First-principles data

compound, system, theory, remark, result
"amorphous mixed oxide of indium, gallium and zinc in the atomic proportions 5:1:6", "O atom (bonded to 2 In and 2 Zn; 3.20 Å from the defect) at an O vacancy (charge +2; the missing O was bonded to 1 In and 3 Zn; nearest metals Zn at 2.0 Å, In at 2.3 Å, Zn at 2.4 Å, Zn at 2.5 Å and In at 3.6 Å)", DFT (r2SCAN), "not checked against measurements; a learned potential made the glass; without the cell's charged background, about 0.2 eV higher per unit of positive charge; with the core hole its sign may differ", initial-state contribution to the O 1s binding energy shift from the average over O atoms in the defect-free film 0.07 eV; change in the atom's initial-state O 1s binding energy on introducing the defect 0.22 eV
"amorphous mixed oxide of indium, gallium and zinc in the atomic proportions 1:4:1", "O atom (bonded to 2 Ga and 1 Zn; 2.73 Å from the defect) at interstitial H (charge -1; as H on metal; nearest metals Ga at 1.5 Å, Zn at 1.7 Å, Ga at 2.9 Å, Ga at 3.3 Å and Ga at 3.4 Å)", DFT (r2SCAN), "not checked against measurements; a learned potential made the glass; usually not the lowest form at this charge; without the cell's charged background, about 0.2 eV higher per unit of positive charge; with the core hole its sign may differ", initial-state contribution to the O 1s binding energy shift from the average over O atoms in the defect-free film -0.45 eV; change in the atom's initial-state O 1s binding energy on introducing the defect -0.05 eV
a-GaZnO (Ga:Zn = 5:1), "O atom (bonded to 3 Ga; 3.71 Å from the defect) at interstitial H (charge -1; as a hydroxyl; nearest metals Ga at 2.3 Å, Zn at 2.4 Å, Ga at 2.5 Å, Ga at 2.6 Å and Ga at 2.7 Å)", DFT (r2SCAN), "not checked against measurements; a learned potential made the glass; metals trap two of the electrons, and in HSE06 such forms are almost never as stable as charge +1; includes a lasting rearrangement of the glass; without the cell's charged background, about 0.2 eV higher per unit of positive charge; with the core hole its sign may differ", initial-state contribution to the O 1s binding energy shift from the average over O atoms in the defect-free film -0.39 eV; change in the atom's initial-state O 1s binding energy on introducing the defect 0.03 eV
amorphous InGaZnO4 generated with a cooling rate of 3 K/ps, "O atom (bonded to 1 In, 1 Ga and 1 Zn; 3.83 Å from the defect) at interstitial H (charge +1; as a hydroxyl; nearest metals Zn at 2.5 Å, Zn at 2.6 Å, In at 2.7 Å, Zn at 2.9 Å and Zn at 3.0 Å)", DFT (r2SCAN), "not checked against measurements; a learned potential made the glass; without the cell's charged background, about 0.2 eV higher per unit of positive charge; with the core hole its sign may differ", initial-state contribution to the O 1s binding energy shift from the average over O atoms in the defect-free film -0.38 eV; change in the atom's initial-state O 1s binding energy on introducing the defect 0.05 eV
"amorphous mixed oxide of indium, gallium and zinc in the atomic proportions 2:3:1", "O atom (bonded to 1 In, 1 Ga and 1 Zn; 2.78 Å from the defect) at an O vacancy holding two H (charge 0; as two H on metals; the missing O was bonded to 2 In, 1 Ga and 1 Zn; nearest metals In at 1.8 Å, Ga at 2.1 Å, Zn at 2.4 Å, In at 2.4 Å and In at 3.4 Å)", DFT (r2SCAN), not checked against measurements; a learned potential made the glass; with the core hole its sign may differ, initial-state contribution to the O 1s binding energy shift from the average over O atoms in the defect-free film -0.16 eV; change in the atom's initial-state O 1s binding energy on introducing the defect -0.18 eV
"amorphous mixed oxide of indium, gallium and zinc in the atomic proportions 3:1:2", "O atom (bonded to 4 In; 3.27 Å from the defect) at an O vacancy (charge 0; the missing O was bonded to 3 In and 1 Zn; nearest metals Zn at 1.5 Å, In at 2.0 Å, In at 2.4 Å, In at 2.7 Å and In at 3.4 Å)", DFT (r2SCAN), not checked against measurements; a learned potential made the glass; includes a lasting rearrangement of the glass; with the core hole its sign may differ, initial-state contribution to the O 1s binding energy shift from the average over O atoms in the defect-free film -0.10 eV; change in the atom's initial-state O 1s binding energy on introducing the defect 0.02 eV
"amorphous mixed oxide of indium, gallium and zinc in the atomic proportions 1:1:2", "O atom (bonded to 2 In and 1 Ga; 3.39 Å from the defect) at an O vacancy (charge +2; the missing O was bonded to 2 Ga and 1 Zn; nearest metals Ga at 2.1 Å, Zn at 2.4 Å, Zn at 3.1 Å, Ga at 3.2 Å and Zn at 3.5 Å)", DFT (r2SCAN), "not checked against measurements; a learned potential made the glass; without the cell's charged background, about 0.2 eV higher per unit of positive charge; with the core hole its sign may differ", initial-state contribution to the O 1s binding energy shift from the average over O atoms in the defect-free film 0.09 eV; change in the atom's initial-state O 1s binding energy on introducing the defect 0.22 eV
"amorphous mixed oxide of indium, gallium and zinc in the atomic proportions 5:1:3", "O atom (bonded to 2 In and 2 Zn; 3.85 Å from the defect) at interstitial H (charge +1; as a hydroxyl; nearest metals Zn at 2.4 Å, In at 2.7 Å, Ga at 2.8 Å, In at 2.8 Å and Zn at 3.0 Å)", DFT (r2SCAN), "not checked against measurements; a learned potential made the glass; without the cell's charged background, about 0.2 eV higher per unit of positive charge; with the core hole its sign may differ", initial-state contribution to the O 1s binding energy shift from the average over O atoms in the defect-free film 0.49 eV; change in the atom's initial-state O 1s binding energy on introducing the defect 0.30 eV
"amorphous mixed oxide of indium, gallium and zinc in the atomic proportions 1:3:2", "O atom (bonded to 2 In and 2 Ga; 3.99 Å from the defect) at interstitial H (charge -1; as a hydroxyl; nearest metals Zn at 2.3 Å, Ga at 2.4 Å, Ga at 2.4 Å, In at 2.8 Å and In at 3.2 Å)", DFT (r2SCAN), "not checked against measurements; a learned potential made the glass; metals trap two of the electrons, and in HSE06 such forms are almost never as stable as charge +1; includes a lasting rearrangement of the glass; without the cell's charged background, about 0.2 eV higher per unit of positive charge; with the core hole its sign may differ", initial-state contribution to the O 1s binding energy shift from the average over O atoms in the defect-free film 0.15 eV; change in the atom's initial-state O 1s binding energy on introducing the defect 0.12 eV
"amorphous mixed oxide of indium, gallium and zinc in the atomic proportions 3:1:1", "O atom (bonded to 3 In and 1 Ga; 3.12 Å from the defect) at interstitial H (charge -1; as a hydroxyl; nearest metals In at 2.7 Å, In at 2.7 Å, In at 2.9 Å, In at 3.0 Å and Ga at 3.0 Å)", DFT (r2SCAN), "not checked against measurements; a learned potential made the glass; metals trap two of the electrons, and in HSE06 such forms are almost never as stable as charge +1; without the cell's charged background, about 0.2 eV higher per unit of positive charge; with the core hole its sign may differ", initial-state contribution to the O 1s binding energy shift from the average over O atoms in the defect-free film -0.05 eV; change in the atom's initial-state O 1s binding energy on introducing the defect 0.00 eV
"amorphous mixed oxide of indium, gallium and zinc in the atomic proportions 2:1:2", "O atom (bonded to 2 In and 2 Zn; 3.56 Å from the defect) at interstitial H (charge -1; as a hydroxyl; nearest metals Zn at 2.6 Å, In at 2.7 Å, In at 2.7 Å, Zn at 2.9 Å and In at 2.9 Å)", DFT (r2SCAN), "not checked against measurements; a learned potential made the glass; it may ionize in a larger cell; metals trap two of the electrons, and in HSE06 such forms are almost never as stable as charge +1; without the cell's charged background, about 0.2 eV higher per unit of positive charge; with the core hole its sign may differ", initial-state contribution to the O 1s binding energy shift from the average over O atoms in the defect-free film 0.30 eV; change in the atom's initial-state O 1s binding energy on introducing the defect 0.02 eV
amorphous Al2O3 on amorphous InGaZnO4, model's only O atom bonded to three Al and one In in the amorphous Al2O3 in a stack, PBEsol on HSE06 geometries, atoms' shifts narrowly missed their lab check; one small model of the interface; the band offset between the layers probably has the wrong sign, initial-state XPS shift of the O 1s line relative to its mean position within the amorphous InGaZnO4 -0.90 eV
amorphous In-Ga-Zn oxide (In:Ga:Zn = 2:2:1), "O atom (bonded to 1 In and 2 Ga; to 2 In and 1 Ga without the defect; 3.07 Å from the defect) at interstitial H (charge -1; as a hydroxyl; nearest metals Ga at 2.5 Å, In at 2.7 Å, Ga at 3.2 Å, In at 3.2 Å and Ga at 3.5 Å)", DFT (r2SCAN), "not checked against measurements; a learned potential made the glass; it may ionize in a larger cell; metals trap two of the electrons, and in HSE06 such forms are almost never as stable as charge +1; includes a lasting rearrangement of the glass; without the cell's charged background, about 0.2 eV higher per unit of positive charge; with the core hole its sign may differ", initial-state contribution to the O 1s binding energy shift from the average over O atoms in the defect-free film 0.05 eV; change in the atom's initial-state O 1s binding energy on introducing the defect 0.46 eV
"amorphous mixed oxide of indium, gallium and zinc in the atomic proportions 4:2:3", "O atom (bonded to 1 In, 1 Ga and 1 Zn; 2.50 Å from the defect) at an O vacancy holding two H (charge 0; as two H on metals; the missing O was bonded to 3 In; nearest metals In at 2.0 Å, In at 2.2 Å, In at 2.3 Å, Ga at 3.0 Å and Zn at 3.1 Å)", DFT (r2SCAN), not checked against measurements; a learned potential made the glass; with the core hole its sign may differ, initial-state contribution to the O 1s binding energy shift from the average over O atoms in the defect-free film -0.17 eV; change in the atom's initial-state O 1s binding energy on introducing the defect -0.10 eV
"amorphous mixed oxide of indium, gallium and zinc in the atomic proportions 2:1:1", "O atom (bonded to 1 In, 1 Ga and 2 Zn; 3.46 Å from the defect) at interstitial H (charge +1; as a hydroxyl; nearest metals Zn at 2.5 Å, Ga at 2.5 Å, In at 2.6 Å, Ga at 2.7 Å and In at 2.8 Å)", DFT (r2SCAN), "not checked against measurements; a learned potential made the glass; without the cell's charged background, about 0.2 eV higher per unit of positive charge; with the core hole its sign may differ", initial-state contribution to the O 1s binding energy shift from the average over O atoms in the defect-free film 0.44 eV; change in the atom's initial-state O 1s binding energy on introducing the defect 0.00 eV
a-GaZnO (Ga:Zn = 2:1), "O atom (bonded to 2 Ga and 2 Zn; 2.65 Å from the defect) at interstitial H (charge -1; as H on metal; nearest metals Zn at 1.7 Å, Zn at 1.8 Å, Zn at 1.9 Å, Ga at 3.1 Å and Ga at 3.5 Å)", DFT (r2SCAN), "not checked against measurements; a learned potential made the glass; usually not the lowest form at this charge; includes a lasting rearrangement of the glass; without the cell's charged background, about 0.2 eV higher per unit of positive charge; with the core hole its sign may differ", initial-state contribution to the O 1s binding energy shift from the average over O atoms in the defect-free film 0.07 eV; change in the atom's initial-state O 1s binding energy on introducing the defect 0.01 eV